Calculated properties

r²SCAN gives Ga as a dilute alloying solute in orthorhombic Ba$_{2}$In [Pnma, orthorhombic] (remark: it replaces In; with a chemical potential of -1.0 eV for the replaced atom) a solution energy relative to the elemental solute of -0.66 eV.
r²SCAN gives W as a dilute alloying solute in tetragonal iron hemiboride [I4/mcm, tetragonal] (remark: it replaces Fe; with a chemical potential of -0.19 eV for the replaced atom) a solution energy relative to the elemental solute of 0.77 eV.
r²SCAN predicts that Co as a dilute alloying solute in L10 iron palladium (remark: it replaces Fe; with a chemical potential of -0.02 eV for the replaced atom) has a solution energy relative to the elemental solute of 0.16 eV.
r²SCAN predicts that a dilute P solute in C40 VSi2 [P6422] (remark: it replaces Si; with a chemical potential of -0.29 eV for the replaced atom) has a solution energy relative to the elemental solute of -0.40 eV.
r2SCAN+rVV10 predicts that Co as a dilute alloying solute in cubic Eu$_{3}$InO [Pm$\bar{3}$m, cubic] (remark: it replaces In; with a chemical potential of -1.59 eV for the replaced atom) has a solution energy relative to the elemental solute of 0.73 eV.
r²SCAN predicts that Mo as a dilute alloying solute in monoclinic CoFe$_{2}$Se$_{4}$ [C2/m, monoclinic] (remark: it replaces Fe; with a chemical potential of -0.56 eV for the replaced atom) has a solution energy relative to the elemental solute of -0.91 eV.
r²SCAN gives a dilute Ir solute in Ti2AlC MAX phase [P63/mmc] (remark: it replaces Al; with a chemical potential of -0.83 eV for the replaced atom) a solution energy relative to the elemental solute of -0.47 eV.
r²SCAN predicts that a dilute Zn solute in ZrSi2 [Cmcm] (remark: it replaces Si; with a chemical potential of -0.01 eV for the replaced atom) has a solution energy relative to the elemental solute of 0.07 eV.
r²SCAN gives a dilute Se solute in B20 CoSi [P213] (remark: it replaces Si; with a chemical potential of -0.96 eV for the replaced atom) a solution energy relative to the elemental solute of 2.10 eV.
r²SCAN predicts that Ge as a dilute alloying solute in alpha′-FeCo (remark: it replaces Fe; with a chemical potential of -0.43 eV for the replaced atom) has a solution energy relative to the elemental solute of -0.30 eV.
r²SCAN predicts that Si as a dilute alloying solute in cubic ZrCu$_{4}$Ag [F$\bar{4}$3m, cubic] (remark: it replaces Cu; with a chemical potential of -0.18 eV for the replaced atom) has a solution energy relative to the elemental solute of -1.04 eV.
r²SCAN predicts that Sb as a dilute alloying solute in rock-salt titanium mononitride [Fm$\bar{3}$m, cubic] (remark: it replaces Ti; with a chemical potential of -2.86 eV for the replaced atom) has a solution energy relative to the elemental solute of 5.47 eV.